First-principles data

orthorhombic ordered Ta0.5Nb0.5As0.5P0.5 (space group Imm2, no. 44), (010)-oriented surface, 5.2 Å thick film | PET-OMat-S (machine-learned potential) | E_surf 2.40 J m-2
rock-salt SnSb (space group Fm-3m), (001) surface, 15.5 Å film | PBE | E_surf 0.27 J m-2
orthorhombic TaWMo (space group Fmm2, no. 42), (100)-oriented surface, 4.7 Å thick film | LDA | E_surf 3.87 J m-2
HfTiO4 (space group P2/c), (001) surface, 10.1 Å film | r²SCAN (remark: doubtful: it includes the strain energy of another functional's geometry) | E_surf 1.29 J m-2
monoclinic Mn2Fe2Co (space group C2/m, no. 12), (100)-oriented surface, 5.7 Å thick film | r²SCAN (remark: doubtful: it includes the strain energy of another functional's geometry) | E_surf 1.83 J m-2
monoclinic BiSbTe4 (space group C2/m, no. 12), (010)-oriented surface, 4.6 Å thick film | PBEsol | E_surf 0.30 J m-2
hexagonal Nb2MoCN2 (space group P-6m2, no. 187), (11-20)-oriented surface, 5.9 Å thick film | rev-vdW-DF2 (remark: doubtful: it includes the strain energy of another functional's geometry) | E_surf 2.99 J m-2
rhombohedral Cu2PBr (space group R3m, no. 160), (11-20)-oriented surface, 7.3 Å thick film | PBE (remark: doubtful: the cells may differ in a second way, such as a distortion that only some of them made, so their differences needn't come from the stated change) | E_surf -0.23 J m-2